DFT results

CrC2 [P6/mmm], on the lattice of CrB2 by SCAN → density of states N(E) averaged over approximately E_F ± 0.2 eV 0.349 states/eV per atom, Fermi velocity averaged over the Fermi surface 5.551 10⁵ m/s, degree of spin polarisation around E_F 11.21 %, maximum spin magnetic moment on a single atom 2.896 Bohr magnetons